Simulation summary

Calculations on Al$_2$IrO$_6$ (P4$_2$/mnm) with DFT (r2SCAN) yield an average volume per atom of 9.5 Å^3/atom.
Calculations on Rb$_2$ZnH$_4$ (Pnma) with DFT (r2SCAN) yield an average volume per atom of 18.4 Å^3/atom.
With r2SCAN+U, we obtain for Rb$_2$MnO$_4$ (Pnma) an average volume per atom of 18.4 Å^3/atom.
Calculations on MnNbOF5·4H2O (P21, No. 4) with r2SCAN+rVV10 yield an average volume per atom of 9.9 Å^3/atom.
Calculations on Y$_2$IrCu (P2$_1$/m) with DFT (r2SCAN) yield an average volume per atom of 21.5 Å^3/atom.
With DFT (r2SCAN), we obtain for Ba2Pd3Si5 (Ibam) an average volume per atom of 19.9 Å^3/atom.
With DFT (r2SCAN), we obtain for Mn3Ga2O8 (C2/m) an average volume per atom of 10.8 Å^3/atom.
With DFT (r2SCAN), we obtain for DyNiGa (Pnma) an average volume per atom of 17.6 Å^3/atom.